Calculated properties

## Au5Cu (Pmmm)
PET-MAD-S 1.6 (machine-learned potential) results
V/N: 16.8 A^3/atom

## Ti2GeO (R3m)
LDA+U results
V/N: 12.7 A^3/atom

## CaIn2Ge2 (P-3m1)
SCAN results
V/N: 24.9 A^3/atom

## SrCaMgS3 (C2/c)
r²SCAN+SOC results
V/N: 22.8 A^3/atom

## Rb2PdF5 (P4/mmm), +2.4% biaxial strain parallel to (100)
DFT-PBEsol results
V/N: 20.0 A^3/atom

## CaMgVI6 (P312), +1% biaxial strain parallel to (0001)
r²SCAN+D3(BJ) results
V/N: 36.3 A^3/atom

## Y2GeS (R-3m)
DFT (LDA) results
V/N: 21.8 A^3/atom

## Li2InGaSe4 (I-4)
DFT-PBEsol results
V/N: 24.4 A^3/atom